Simulation summary

We ran r2SCAN + T-matrix and Boltzmann transport on a B substitutional on N (B_{N}) in AlN (charge -2, no free-carrier scattering, 1e20 defects/cm³, averaged over directions) (remark: this method missed its lab check on dopants that give free carriers; the defect's scattering is probably a little low; the change in the bonds probably reaches beyond the atoms calculated) and found that its κ_L reduction at 300 K is 45 % and its excess thermal resistivity at 300 K is 2.4 m K/kW.